Computed values

Q: What does hybrid DFT (HSE06) give for the (11-20) surface of Mg2SeTe (R3m) (6.6 Å film)?
A: The calculated smallest direct gap is 3.250 eV.

Q: What does DFT (PBEsol) give for Ba2CaB2S6 (C2/m)?
A: The mean electron mass is 0.79 electron masses.

Q: What does vdW-DF2 give for the (010) facet of monoclinic Pb<sub>6</sub>S<sub>2</sub>SeTe<sub>3</sub> (C2/m, no. 12) (13.2 Å film) (remark: doubtful: it includes the strain energy of another functional's geometry)?
A: The surface energy is 0.3 J/m².

Q: What does rVV10 give for monoclinic Al<sub>2</sub>S<sub>2</sub>Se (C2/m, no. 12)?
A: The volume is 22 Å³ per atom.